Calculated properties

1. non-crystalline Si0.77Al0.15Na0.08O1.81: r2SCAN (remark: a learned potential made the glass) static relative permittivity ε_r 4.353
2. non-crystalline O-Hf (33.3 at.% Hf, balance O), cerium at the hafnium position, mean over sites: HSE06 (remark: this method missed its lab check; a learned potential made the glass; only 2 of 6 sites gave a value) unrelaxed charge transition level from E_VBM, +1 → 0 in the +1 geometry 2.17 eV, vertical CTL (+1 → 0) depth from the CBM 3.42 eV
3. non-crystalline As0.13Te0.87: r2SCAN+rVV10 (remark: a learned potential made the glass) mass density (ρ) 5.67 g/cm^3
4. amorphous In68Ga25Al7 oxide: r2SCAN with HSE06's shift (remark: a learned potential made the glass) refractive index at a wavelength of 633 nm 2.037
5. non-crystalline Hf₀.₅₇Ta₀.₄₃Ox: r2SCAN+rVV10 (remark: a learned potential made the glass) electronic dielectric constant ε_el 4.29, total static dielectric constant 17.6
6. amorphous W49Ni30N21: r2SCAN (remark: a learned potential made the glass; this method failed its lab check) total thermal conductivity k (100 K) 1.75 W/m-K, total thermal conductivity k (150 K) 2.46 W/m-K, total thermal conductivity k (200 K) 3.14 W/m-K, total thermal conductivity k (250 K) 3.82 W/m-K, total thermal conductivity k (400 K) 5.87 W/m-K, total thermal conductivity k (500 K) 7.27 W/m-K
7. non-crystalline O-Zr-Al (18.2 at.% Zr and 18.2 at.% Al, balance O), niobium at the zirconium position: HSE06 (remark: this method missed its lab check; a learned potential made the glass; only 3 of 6 sites gave a value) standard deviation over sites of the vertical charge transition level above the VBM, charge 0 to -1 0.16 eV
8. amorphous Al58Si42 oxynitride with 18% N: r2SCAN+rVV10 (remark: a learned potential made the glass; this method failed its lab check; its conductivities tend to be low) Allen-Feldman thermal conductivity at 600 K 1.41 W/m-K